Simulation summary

(010)-oriented NaLiZnSe2 surface [C2/m], 8.1 Å slab by PBEsol -> VBM depth below vacuum 4.8 eV
(010)-oriented InAl2P3 surface [Cc], 11.9 Å slab by r2SCAN+D4 -> VBM depth below vacuum 5.8 eV
BaSiF6 [R-3m], (11-20) surface, 3.6 Å film by HSE06 -> VBM depth below vacuum 10.0 eV
(100)-oriented ordered GaAs0.5Sb0.5 surface [P2_1], 7.6 Å slab by BEEF-vdW -> VBM depth below vacuum 4.5 eV
(100)-oriented ordered In0.8Al0.2P0.8Sb0.2 surface [I-4m2], 4.2 Å slab by HSEsol+SOC (remark: doubtful: this k-mesh is coarse for a metal) -> VBM depth below vacuum 5.0 eV
(010)-oriented In2CrTeO8 surface [Cmmm], 6.9 Å slab by HSE06 (remark: doubtful: this k-mesh is coarse for a metal) -> VBM depth below vacuum 8.3 eV
Ba2TiS3Se [Immm], (010) surface, 12.2 Å film by optB88-vdW -> VBM depth below vacuum 4.2 eV
(110)-oriented RbPS3 surface [Immm], 21.4 Å slab by r2SCAN -> VBM depth below vacuum 5.4 eV
(100)-oriented HgTlCl surface [P4/nmm], 6.5 Å slab by r2SCAN -> VBM depth below vacuum 5.7 eV
(010)-oriented ordered Rb0.5K0.5C surface [Pnma], 11.4 Å slab by LDA -> VBM depth below vacuum 3.8 eV
NiO2 [P6_3mc], two-dimensional (2D) nanosheet, layer count 3 by rev-vdW-DF2 -> VBM depth below vacuum 8.4 eV
GeO [Imm2], two-dimensional (2D) nanosheet, 1-layer-thick film by LDA -> VBM depth below vacuum 6.1 eV
A-type Y2O3 [P-3m1], (10-11) surface, 11.1 Å film by r2SCAN -> VBM depth below vacuum 1.9 eV
(100)-oriented ordered Hg0.2Zn0.8Te surface [I-4m2], 4.4 Å slab by r2SCAN -> VBM depth below vacuum 5.3 eV
(010)-oriented Ga2O3 surface [Pbcn], 10.0 Å slab by LDA -> VBM depth below vacuum 7.0 eV
ZrTeHI [R3m], two-dimensional (2D) nanosheet, layer count 2 by LDA (remark: doubtful) -> VBM depth below vacuum 3.5 eV
(10-10)-oriented Sr2MgS3 surface [P-3m1], 10.5 Å slab by HSE06 -> VBM depth below vacuum 5.0 eV
InGa3Se3S, neutral Ga-on-In antisite in a sheet, 32-atom cell by rVV10 -> VBM depth below vacuum 5.9 eV
(010)-oriented PbSnSTe surface [Cm], 8.6 Å slab by HISS -> VBM depth below vacuum 5.0 eV
GaN, (110) film, about 8 Å thick by HSEsol -> VBM depth below vacuum 5.1 eV
NbOBr2 [P-1], two-dimensional (2D) nanosheet, layer count 2 by rev-vdW-DF2 -> VBM depth below vacuum 5.9 eV
(001)-oriented CdTe surface [Pnma], 7.7 Å slab by r2SCAN (remark: doubtful: the cells may differ in a second way, such as a distortion that only some of them made, so their differences needn't come from the stated change) -> VBM depth below vacuum 5.8 eV [experimental value: CdTe (F-43m): ionisation energy = 5.7 eV]
(001)-oriented Ca2PN3 surface [Cmce], 16.8 Å slab by PBEsol -> VBM depth below vacuum 4.2 eV
InSb3S6 [P2_1/m], two-dimensional (2D) nanosheet, layer count 2 by HSE06+D3(BJ) (remark: doubtful: the cells may differ in a second way, such as a distortion that only some of them made, so their differences needn't come from the stated change) -> VBM depth below vacuum 5.8 eV
CdHgSSe [Pmn21], (100) surface, 6.3 Å film by r2SCAN -> VBM depth below vacuum 6.0 eV
(11-20)-oriented CsCaInBr6 surface [P312], 7.2 Å slab by r2SCAN+D4 -> VBM depth below vacuum 7.1 eV
gamma-InSe [R3m], two-dimensional (2D) nanosheet, layer count 2 by PBEsol+D3(BJ) -> VBM depth below vacuum 5.7 eV
SrTe3 [P-421m], (100) surface, 15.5 Å film by HISS -> VBM depth below vacuum 5.7 eV
AsP, two-dimensional (2D) nanosheet by r2SCAN -> VBM depth below vacuum 6.0 eV
BaAg2SnS2Se2 [C2], (100) surface, 12.3 Å film by mBEEF -> VBM depth below vacuum 5.2 eV
CaAl2Se4, thin (100)-oriented layer, thickness ≈ 7 Å, indices referred to the ordered cell, S substituted for the outermost Se by LDA -> VBM depth below vacuum 6.4 eV
Ba2MgF6, thin (100)-oriented layer, thickness ≈ 8 Å, indices referred to the ordered cell, Br substituted for the outermost F by r2SCAN -> VBM depth below vacuum 6.8 eV